Computed values

| Compound | Symmetry | Method | Remark | ΔHf [eV/atom] |
|---|---|---|---|---|
| AlNbTe2 | P-3m1 | PBE | - | -0.09 |
| Sc2BN3 | Immm | PBEsol | - | -0.88 |
| SiGeO4 | P-421m | r²SCAN | - | -2.37 |
| MoZrC2 | P3m1 | PBEsol | - | -0.02 |
| ZnScAlO4 | R3m | MACE-MPA-0+D3(BJ) (machine-learned potential) | - | -2.67 |
| Zr2SeTe3 | P3m1 | r²SCAN | doubtful: it includes the strain energy of another functional's geometry | -1.06 |
| MoP | P-6m2 | optB88-vdW | - | -0.62 |
| FePI | Pmn21 | PBEsol | - | -0.18 |
| AgBeN | P21/c | PBE+D4 | doubtful: it includes the strain energy of another functional's geometry | -0.23 |
| Si5Ge7 | C2 | PBEsol | - | 0.14 |
| Co2Al | P-3m1 | LDA | doubtful: it includes the strain energy of another functional's geometry | -0.34 |
| RuCoSi4 | R-3m | PBE | - | -0.31 |